Computed values

rigid-ion Morse (force field) gives Mg2ZnO3 (P-3m1) (-2.4% biaxial strain in the (0001) plane) a strain energy per atom of 12.95 meV atom⁻¹ and an average in-plane normal stress (+ tensile, − compressive) of -9.609 GPa. PET-OMAD-S (machine-learned potential) predicts that simple cubic silicon (-1% biaxial strain in the (111) plane) has a strain energy per atom of 0.814 meV atom⁻¹ and an average in-plane normal stress (+ tensile, − compressive) of -0.802 GPa.